First-principles data

We ran DFT (PBEsol) on a (010) slab of wolframite-type scandium orthoniobate (11.3 Å thick film) (remark: doubtful: the cells may differ in a second way, such as a distortion that only some of them made, so their differences needn't come from the stated change) and found that its surface energy is 0.86 J/m2.